Computed values

r2SCAN, static, by perturbation theory gives Si3As4 (I-42m) a static Kurtz–Perry effective NLO coefficient dKP of 105.95 pm/V and a largest zero-frequency second-harmonic coefficient d for co-polarized fields of 144.76 pm/V.

r2SCAN, static, by perturbation theory gives Ag2SiO3 (Cmc2_1) a static Kurtz–Perry effective NLO coefficient dKP of 7.967 pm/V and a largest zero-frequency second-harmonic coefficient d for co-polarized fields of 9.70 pm/V.

r2SCAN, static, by perturbation theory gives C4H7AsO2S2 (P2_12_12_1) a static Kurtz–Perry effective NLO coefficient dKP of 2.13 pm/V and a largest zero-frequency second-harmonic coefficient d for co-polarized fields of 2.91 pm/V.

r2SCAN, static, by perturbation theory gives Zn2SnSe4 (I-4) a static Kurtz–Perry effective NLO coefficient dKP of 44.08 pm/V and a largest zero-frequency second-harmonic coefficient d for co-polarized fields of 60.22 pm/V.